DFT results

Formula  Symmetry  Case  Functional  Remark  Result
tetragonal SrTiO3  -  Mg substituting for Ti paired with F substituting for O (Mg_Ti–F_O), charge -1, on the O site with 2 Ti at 1.96 Å and 4 Sr at 2.76 Å, atom: Mg with 5 O at 1.99 to 2.02 Å and 1 F at 2.00 Å, part of the defect  HSE06 ΔSCF on r2SCAN geometries  such values missed their lab check, which had only other elements; the frozen core may make Mg's shifts 10 to 20% too large  Mg 2p XPS chemical shift vs. Mg on the Ti site (q = -2) 0.26 eV
MgO  -  B substituting for Mg paired with B substituting for Mg (B_Mg–B_Mg), charge 0, atom: Mg with 6 O at 1.97 to 2.13 Å and 1 B at 2.48 Å, 2.5 Å from the defect  PBEsol ΔSCF on r2SCAN geometries  such values missed their lab check, which had only other elements; the frozen core may make Mg's shifts 10 to 20% too large  Mg 2p core-level shift (CLS) referenced to the ideal bulk crystal -0.22 eV
α-Al2O3  R-3c  interstitial Cu paired with Mg substituting for Al (Cu_i–Mg_Al), charge 0, atom: Mg with 6 O at 1.94 to 2.09 Å, 1 Cu at 2.15 Å and 1 Al at 2.48 Å, part of the defect  HSE06 ΔSCF on r2SCAN geometries  such values missed their lab check, which had only other elements; the frozen core may make Mg's shifts 10 to 20% too large  Mg 2p XPS chemical shift vs. Mg on the Al site (q = -1) 0.48 eV
monoclinic HfO2  -  S substituting for O paired with Mg substituting for Hf (S_O–Mg_Hf), charge +2, on the O site with 3 Hf at 2.04 to 2.14 Å, atom: Mg with 5 O at 1.94 to 2.17 Å, 1 S at 2.34 Å and 2 Hf at 2.75 to 2.84 Å, part of the defect  HSE06 ΔSCF on r2SCAN geometries  such values missed their lab check, which had only other elements; the frozen core may make Mg's shifts 10 to 20% too large  Mg 2p XPS chemical shift vs. Mg on the Hf site (q = -2) 0.04 eV
bixbyite In2O3  Ia-3  Mg on In's site next to Ti on In's site, charge 0, on the In site with 6 O at 2.18 Å and the In site with 6 O at 2.13 to 2.23 Å, atom: Mg with 6 O at 2.10 to 2.35 Å, part of the defect  PBEsol ΔSCF on r2SCAN geometries  such values missed their lab check, which had only other elements; the frozen core may make Mg's shifts 10 to 20% too large  Mg 2p XPS chemical shift vs. Mg on the In site (q = -1) 0.49 eV
rutile (TiO2)  -  O-site vacancy paired with Mg substituting for Ti (V_O–Mg_Ti), charge 0, atom: Mg with 5 O at 1.94 to 2.03 Å, part of the defect  PBEsol ΔSCF on r2SCAN geometries  such values missed their lab check, which had only other elements; the frozen core may make Mg's shifts 10 to 20% too large  Mg 2p XPS chemical shift vs. Mg on the Ti site (q = -2) 0.31 eV